Calculated properties

crystal & space group & method & remark & mixing energy relative to Cs$_2$PbSnBr$_6$ and Cs$_2$PbSnCl$_6$ in the Fm$\bar{3}$m structure [meV/atom] \\
\hline
Cs2PbSnBrCl5 & I4mm & DFT (r2SCAN) & doubtful: the cell and its end members may not have kept one structure & 1.699 \\
Cs2PbSnBr2Cl4 & I4/mmm & AM05 & doubtful: it includes the strain energy of another functional's geometry & 1.898 \\